- rutile TiO2 (space group P4_2/mnm), substitutional Tc impurity at the Ti site, charge -1, spin 1, about D2h symmetry, nucleus: Ti with 6 O at 1.86 to 2.05 Å, 2.84 Å from the atom with the most spin, mean of 2 alike: r²SCAN on HSE06 geometries (remark: hardly checked against measurements for such a metal; the orbital term is left out, and may be large; in a test radical the isotropic part was over 25% off the all-electron value) dipolar hyperfine constant T for ⁴⁷Ti (A∥ = a_iso + 2T) 0.44 MHz